Simulation summary

wurtzite AlN (P6$_3$mc, no. 186), -0.5% biaxial strain in the (0001) plane; HSE06@PBE; computed band gap: 5.64 eV; vs expt.: unstrained AlN (wurtzite, P63mc): band gap 6.2 eV (300 K, direct)
ordered In$_{0.5}$Ga$_{0.25}$Al$_{0.25}$As (P$\bar{4}$2m, no. 111); B3LYP; computed band gap: 1.42 eV
MgZn2SSe2 (I-4m2); HSE06@PBE; computed band gap: 2.97 eV